Within r²SCAN, from the optical spectrum, La₁₂Rh₆Bi intermetallic (space group Im3̄, No. 204) is found to have a Drude plasma frequency of 1.79 eV.

Within r²SCAN+rVV10, from the optical spectrum, RbAg₂ intermetallic (space group P6/mmm, No. 191) is found to have a Drude plasma frequency of 4.44 eV.

the indium tin oxide In₃SnO₆ (space group R3̄, No. 148) was studied in r²SCAN, from the optical spectrum, where its Drude plasma frequency equals 3.54 eV.

TmS2 (space group P4/nmm) was studied in r²SCAN+rVV10, from the optical spectrum, where its Drude plasma frequency equals 5.67 eV.

the tantalum beryllium carbide Ta₄Be₂C₅ (space group P3̄m1, No. 164) (wavelength: 633, thickness: 10) was studied in r²SCAN, from the optical spectrum, where its Drude plasma frequency equals 5.07 eV.

Within r²SCAN, from the optical spectrum, the hafnium zirconium nitride Hf₂Zr₃N₄ (space group P3̄m1, No. 164) is found to have a Drude plasma frequency of 3.98 eV.

TiW₆Re₃ intermetallic (space group R3̄m, No. 166) was studied in r²SCAN, from the optical spectrum, where its Drude plasma frequency equals 3.99 eV.

the strontium hafnium nitride SrHf₂N₃ (space group P3̄m1, No. 164) was studied in r²SCAN, from the optical spectrum, where its Drude plasma frequency equals 4.86 eV.

Nb₄Ta₄Ba₇CsO₂₄ (space group P4mm, No. 99) was studied in r²SCAN, from the optical spectrum, where its Drude plasma frequency equals 4.13 eV.

Within r²SCAN, from the optical spectrum, Zr₉Mg₃C₂N₁₀ (space group P31m, No. 157) is found to have a Drude plasma frequency of 3.06 eV.

La₃RhAu₅In₃ intermetallic (space group P3m1, No. 156) was studied in r²SCAN, from the optical spectrum, where its Drude plasma frequency equals 4.24 eV.

Within r²SCAN, from the optical spectrum, the zinc scandium hafnium nitride Zn₆ScHfN₆ (space group P3̄m1, No. 164) is found to have a Drude plasma frequency of 2.69 eV.

the barium lanthanum telluride Ba₃La₂Te₁₀ (space group I4/mmm, No. 139) was studied in r²SCAN, from the optical spectrum, where its Drude plasma frequency equals 4.78 eV.

Within r²SCAN, from the optical spectrum, ε-Cu₁₅Si₄ is found to have a Drude plasma frequency of 4.23 eV.

Within r²SCAN+rVV10, from the optical spectrum, Y₃CaTe₃I₂ (space group R3m, No. 160) is found to have a Drude plasma frequency of 2.35 eV.

the tin niobium selenide Sn₂NbSe₂ (space group P6₃/mmc, No. 194) was studied in r²SCAN, from the optical spectrum, where its Drude plasma frequency equals 4.75 eV.